DFT results

r2SCAN0 gives reidite (ZrSiO4) [I41/a] a computed max. energy gap near EF of 7.205 eV and a computed HOMO-LUMO energy gap ΔEHL of 7.205 eV. Measurements on ZrSiO4 (amorphous) find a band gap of 6.0 eV.
r²SCAN predicts that neutral sodium on the tin site (site 1 of 2) in ordered Na0.5Li0.5SnBr3 [R3] (30 atoms/cell) (remark: doubtful: the moment doesn't fit the electron count, so bands are partly filled on this k-mesh) has a net magnetic moment of the simulation cell (spin only) of 0.778 μ_B and a maximum local spin moment of 0.188 μ_B.
GGA-PBEsol predicts that Hf2In5 [P4/mbm] has an electronic DOS in a window of about ±0.4 eV centered on the Fermi energy of 0.516 states/eV per atom.
GGA-PBEsol gives the (100) face of SrLaNiO4 [I4mm] (3.8-Å-thick slab) a net magnetization of 0.14 μB/atom.
r2SCAN+rVV10 predicts that a neutral Li vacancy in LiF2H [P63/mmc] (32-atom cell, from the pure elements) (remark: doubtful: it includes the strain energy of another functional's geometry) has a ΔEf of 7.99 eV.
r²SCAN gives V substituting for As in Cu3AsS4 [P-43m] (1 in 4) a ΔE_sub of -2.77 eV.
r²SCAN predicts that a neutral tin-site vacancy (site 3 of 3) in InAuNiSn [P3m1] (36 atoms/cell) has an electronic DOS in a window of about ±0.4 eV centered on the Fermi energy of 0.454 states/eV per atom.
HSE gives a tin-for-titanium substitution in ordered SrHf0.5Ti0.5O3 [C2/m] (1-in-4 replacement) a ΔE_sub of 4.94 eV.
HSE predicts that LaScPd2Ga2 [P-3m1] has an electronic DOS in a window of about ±0.2 eV centered on the Fermi energy of 0.559 states/eV per atom.
optB88-vdW predicts that B2 CoAl has an electronic DOS in a window of about ±0.4 eV centered on the Fermi energy of 0.494 states/eV per atom.
HSE gives the (110) face of ordered Cd0.75Hg0.25Se [Pmc21] (11.3-Å-thick slab) a computed Eg^dir of 1.891 eV.
r²SCAN gives IrRhCo2Al4 [P4/mmm] (remark: doubtful) an E_form of -0.84 eV/atom.
GGA-PBEsol predicts that the (010) face of Au3In2Bi [Cmcm] (3.8-Å-thick slab) has a surface energy γ of 0.63 J/m2.
GGA-PBEsol predicts that ordered In0.4Al0.6P0.4Sb0.6 [Cm] has a computed HOMO-LUMO energy gap ΔEHL of 0.000 eV.
r²SCAN gives the (010) surface of SrSn5 [Immm] (10.4 Å film) (remark: doubtful: the k-mesh, or the interpolation on it, may be too coarse) an E_vac − EF of 3.91 eV.
optB88-vdW predicts that NbPd2 [I4/mmm] has an electronic DOS in a window of about ±0.2 eV centered on the Fermi energy of 0.751 states/eV per atom and a Fermi velocity averaged over the Fermi surface of 3.190 10⁵ m/s.